DFT results

| Crystal | System | Functional | Remark | net Bader charge of the magnesium atom under attack [e] | Bader charge q(O) of the leaving atom [e] | Atoms-in-molecules (AIM) net charge of the molecule's fluorine [e] | Bader charge of the transferred hydrogen [e] |
|---|---|---|---|---|---|---|---|
| amorphous MgAl2O4 network | reaction Mg-O + HF → Mg-F + H-O of one molecule with one Mg-O bond, at one 1.96 Å bond picked for a low transition state, with the attacked Mg bonded to 5 O, and the leaving O to 2 Al and 1 Mg at angles of 109° and 133° to the bond, at the transition state | r2SCAN+rVV10 | a learned potential made the glass; other bonds change too; the attacked bond doesn't fully break | 1.70 | -1.60 | -0.83 | 0.70 |